Computed values

NbO4Y in P2/c, Mo-for-Nb substitution, on 1 of 4 sublattice sites | PBE0@PBE (remark: doubtful) | calculated largest energy gap near the Fermi level: 2.547 eV [experiment: undoped NbO4Y (C2/c): band gap 4.1 eV]
GeSi15 in Cm, neutral Si vacancy (site 12 of 15), 48-atom cell, Si-rich | PBEsol (remark: doubtful) | E_form: 2.7 eV
Au2CsGe8Rb5 in Pmm2 | LDA | volume per atom: 31 A^3/atom
CdSSeZn in P3m1, (11-20) surface, d_slab = 8.2 Å | PBE | E_surf: 0.2 J m-2
AlGaP2 in R3m, neutral vacant P site (next to 3 Al and 1 Ga), 28-atom simulation cell | PBEsol | total spin moment per cell: 0.999 μ_B | maximum atom-resolved spin moment: 0.185 μ_B
baddeleyite-type NOTa | PBEsol (remark: doubtful: it includes the strain energy of another functional's geometry) | E_form: -2.0 eV per atom
α-O3W in P4/ncc, neutral vacant O site (next to 2 W), 32-atom supercell, W-rich conditions | r2SCAN (remark: doubtful: the cell, or its vacuum, may be too small for this result) | E_form: 1.7 eV
MoSeTe, neutral vacant Te site in a sheet, 36-atom simulation cell | PBEsol (remark: doubtful) | E_vac − E_CBM: 4.6 eV
B1 HRb | PBEsol | unit-cell parameter a: 5.927 Å | calculated density: 2.759 g/cm3 | ⟨dNN⟩: 2.964 Å | Rb–neighbour distance averaged over the 6 closest atoms: 2.964 Å [experiment: a = 6.04 Å (NaCl type (B1)), density 2.6 g/cm³ (cubic, 298 K)]
InGa2AlO6 in R3 | PW91 (remark: doubtful: it includes the strain energy of another functional's geometry) | ΔE_mix vs. R3 In3AlO6 and R3 Ga3AlO6: 14.72 meV per atom
Au3CuIn2 in P4mm, Ag substituting for Au (next to 1 Au, 4 Cu and 5 In), 1 in 12 | r2SCAN | unit-cell parameter a: 3.594 Å | unit-cell parameter c: 8.506 Å | avg. dopant–NN distance (10 neighbors): 2.878 Å | volumetric strain based on volume per atom: 0.142 %
Ba2O6TiZr in P4mm, F-for-O substitution (next to 1 Ti), on 1 of 24 sublattice sites | PBEsol | substitution energy E_sub: -0.3 eV